AlInCdGeP4 [Pc], Si substitutional on Al (Si_Al)
functional: r2SCAN, against HSE06's band edges
dopant donor level below the CBM: 0.17 eV
trap depth of the deepest defect level, relative to the nearest band edge: 0.17 eV